crystal  symmetry  case  expt.  theory  remark  result
(010)-oriented SrCaGa<sub>2</sub> surface  Amm2  6.2 Å film  -  PBEsol  -  work function 2.87 eV
Pb2GeTeSe2  C2/m  -  -  r2SCAN0  -  calculated band gap 1.19 eV
Mg<sub>4</sub>La<sub>2</sub>RhAg  Amm2  point defect K<sub>La</sub> (13-fold site), 1 in 8  -  r2SCAN+SOC  -  density of states within about 0.4 eV of the Fermi level 0.572 states/eV per atom
Re3CdGe2  P6/mmm  -  -  r2SCAN  -  bulk modulus 197 GPa
Ca<sub>2</sub>BiTaO<sub>6</sub>  R-3  -  -  r2SCAN  -  lattice constant a 5.866 Å; lattice constant c 14.16 Å
rock-salt ScP  Fm-3m  Te substituting for P, 1 in 27  -  PBEsol  -  substitution energy 0.51 eV
Ni<sub>3</sub>C  R-3c  -  -  PBEsol+DMFT  -  largest lasting moment of a d shell in the paramagnet 0.069 μB; largest instantaneous moment of a d shell 1.051 μB
BaAg2GeSe4  I222  As substituting for Se, 1 in 16  undoped BaAg2GeSe4 (orthorhombic, I222): band gap 1.57 eV  HSE06  -  calculated widest gap near the Fermi level 0.793 eV; calculated gap between filled and empty levels 0.000 eV
NbIn  I4/mmm  neutral Nb vacancy, 24-atom cell, Nb-rich  -  PET-OMat-S (machine-learned potential)  -  formation energy 1.43 eV
Cr<sub>4</sub>CoIr<sub>3</sub>C<sub>2</sub>  Cm  -  -  PBEsol  -  mean distance from Ir to its 12 nearest neighbours 2.674 Å; mean distance from Co to its 12 nearest neighbours 2.661 Å
(101)-oriented Zr<sub>2</sub>NbSi<sub>2</sub> surface  P4/mbm  11.4 Å film  -  r2SCAN+D3(BJ)-ATM  -  density of states within about 0.2 eV of the Fermi level 0.563 states/eV per atom
NaCu<sub>3</sub>ZrSe<sub>2</sub>S<sub>2</sub>  Cmm2  -  -  HSE06  -  volume 22.7 Å³ per atom
(010)-oriented RbGeF<sub>2</sub>Cl surface  P2<sub>1</sub>/m  18.0 Å film  -  vdW-DF-C09  doubtful: it includes the strain energy of another functional's geometry  surface energy 0.29 J/m²
2H graphite (C)  -  point defect S<sub>C</sub> (site 1 of 2), 1 in 48  -  vdW-DF3-opt2  doubtful: the cell's symmetry or starting geometry may have kept it from a lower structure  substitution energy 5.26 eV
Al<sub>7</sub>P<sub>3</sub>As<sub>4</sub>  P1  -  -  r2SCAN  -  lattice constant a 3.953 Å; lattice constant b 6.843 Å; lattice constant c 11.85 Å
Mo<sub>2</sub>S<sub>3</sub>Te  Pmc2<sub>1</sub>  two-dimensional structure, 1 layer  -  r2SCAN+rVV10  doubtful  ionization energy 6.21 eV